Simulation summary

We ran r2SCAN on intermetallic Ru4AgGa5 (P4/mmm) and found that its occupation n_4p per Ga atom is 2.1 and its Ga 4p-band center vs. EF (occupied states) is -4.14 eV.